compound	space group	method	mean distance from Rb to its 5 nearest neighbours [Å]
RbK₃Hg₂O₄	Amm2	GGA-PBEsol	2.800
CsRbAl₂As₂O₇	Imm2	r²SCAN	3.000